Simulation summary

CuInSO (C2/m)
functional: r²SCAN
average O nearest-neighbor distance: 1.839 Å
average S nearest-neighbor distance: 2.099 Å

Al2Si2SO5 (Cm)
functional: HSE06
average O nearest-neighbor distance: 1.668 Å
average S nearest-neighbor distance: 2.112 Å

Cu2In2S3O (Cm)
functional: r²SCAN
average O nearest-neighbor distance: 1.878 Å
average S nearest-neighbor distance: 2.101 Å

W2S5O (C2/m)
functional: r²SCAN
average O nearest-neighbor distance: 1.893 Å
average S nearest-neighbor distance: 2.237 Å

Ba4SrAu2S7O (Cm)
functional: r²SCAN
average O nearest-neighbor distance: 2.054 Å
average S nearest-neighbor distance: 2.398 Å

Mg2S3O (P2_1)
functional: r²SCAN
average O nearest-neighbor distance: 1.756 Å
average S nearest-neighbor distance: 1.969 Å

Y2Au2SO3 (Pm)
functional: PBEsol
average O nearest-neighbor distance: 2.068 Å
average S nearest-neighbor distance: 2.206 Å

SnTaNbS4O2 (Cm)
functional: r²SCAN
average O nearest-neighbor distance: 2.017 Å
average S nearest-neighbor distance: 2.316 Å

Ba2HgSOBr2 (Cm)
functional: HSE06
average O nearest-neighbor distance: 2.019 Å
average S nearest-neighbor distance: 2.290 Å